First-principles data

| crystal | symmetry | theory | result |
|---|---|---|---|
| AuAs$_2$ | No. 15 | DFT (r2SCAN) | theoretical band gap with spin-orbit coupling 0.00 eV |
| TiMnRuGa | No. 216 | DFT (r2SCAN) | states at the Fermi level per eV per atom of its element (Ti 3d) 0.53; states at the Fermi level per eV per atom of its element (Mn 3d) 0.68; states at the Fermi level per eV per atom of its element (Ru 4d) 0.34; states at the Fermi level per eV per atom of its element (Ga 4s) 0.014; states at the Fermi level per eV per atom of its element (Ga 4p) 0.14 |
| Zr$_2$AgAu | No. 99 | DFT (r2SCAN) | resistivity times mean free path along worst axis 17.9 ×10⁻¹⁶ Ω m² |
| Nd2SiO5 | P21/c | r2SCAN shifted to the HSE06 gap | refractive index at long wavelengths 1.86; electronic permittivity 3.44; refractive index at 589 nm 1.88; birefringence at long wavelengths 0.039; birefringence at 589 nm 0.042; Abbe number 51 |
| Tl$_2$MgNpS$_4$ | No. 10 | r2SCAN+rVV10 | formation energy -1.28 eV per atom |
| Mn2FeAl | P4mm | DFT (r2SCAN) | volume 13.4 Å³ per atom |
| MnTiS$_4$ | No. 10 | r2SCAN+rVV10 | energy above hull 32 meV/atom; cohesive energy 4.57 eV/atom; density 3.33 g/cm³ |
| Hf$_4$ZnGe | No. 124 | DFT (r2SCAN) | electrons per atom (filled shells, Hf 5d) 3.1; band centre from the Fermi level (filled shells, Hf 5d) -1.44 eV; electrons per atom (filled shells, Zn 3d) 9.9; band centre from the Fermi level (filled shells, Zn 3d) -7.19 eV; electrons per atom (filled shells, Ge 4s) 1.3; band centre from the Fermi level (filled shells, Ge 4s) -9.09 eV |